Simulation summary

formula; space group; system; theory; remark; result
N₃Nb₄Ta₂; C2/m; -; PBEsol; -; "density of states within about 0.4 eV of the Fermi energy 0.401 states/eV per atom; mixing energy relative to Nb₂N and Ta₂N in the P3̄1m structure -4.140 meV per atom"
rock salt zinc oxide; -; (001) facet, 8.5 Å film; PW91; doubtful: it includes the strain energy of another functional's geometry; surface energy σ 0.5 J/m^2